DFT results

Compound & Space group & System & Method & Energy of substitution [eV] \\
\hline
YScN2 & P-3m1 & P substituting for N (next to 6 Y), 1 in 24 & MACE-MPA-0+D3(BJ) (machine-learned potential) & 3.23 \\